DFT results

Within r²SCAN, the (02-21) surface of rhombohedral Hf2CuAl3 in #166 is found to have a surface energy of 1.92 J m⁻².

The (10-10) surface of hexagonal SrIn3 in #194 was studied in GGA-PBEsol, where its surface energy equals 0.55 J m⁻².

The (010) surface of Cs2SnP2 in Ibam was studied in r2SCAN+rVV10, where its surface energy equals 0.22 J m⁻².

Within r²SCAN, the (101) surface of L10 NiZn (no spin) is found to have a surface energy of 1.67 J m⁻².

Within r²SCAN, the (130) surface of Nb6GaC4 in Cmcm is found to have a surface energy of 1.88 J m⁻².

The (110) surface of orthorhombic Pb7CdZr4Ti4O24 in #42 was studied in r²SCAN, where its surface energy equals 0.87 J m⁻².

Within r²SCAN, the (131) surface of triclinic Ge3Si13 in #1 (remark: may be polar) is found to have a surface energy of 1.58 J m⁻².

The (100) surface of cubic Fe7Pt in #229 was studied in r²SCAN, where its surface energy equals 2.48 J m⁻².

Within r²SCAN, the (013) surface of MgNiIn in Fddd (no spin) is found to have a surface energy of 1.06 J m⁻².

Within r2SCAN+rVV10, the (10-10) surface of hexagonal Sc2InN in #194 is found to have a surface energy of 1.41 J m⁻².

Within r2SCAN+rVV10, the (33-1) surface of monoclinic Cd3TeSe2 in #9 is found to have a surface energy of 0.43 J m⁻².

The (01-12) surface of trigonal LiLa12Ag3Ge4S28 in #143 was studied in r²SCAN (remark: may be polar), where its surface energy equals 0.73 J m⁻².

The (001) surface of orthorhombic LiPdCd3 in #63 was studied in r²SCAN, where its surface energy equals 0.84 J m⁻².

The (01-11) surface of trigonal VMoC in #156 was studied in GGA-PBEsol, where its surface energy equals 2.58 J m⁻².

Within r²SCAN, the (121) surface of orthorhombic Mg5Al2 in #72 is found to have a surface energy of 0.76 J m⁻².

The (10-12) surface of 6H-BaFeO3 in #194 was studied in r²SCAN, where its surface energy equals 1.07 J m⁻².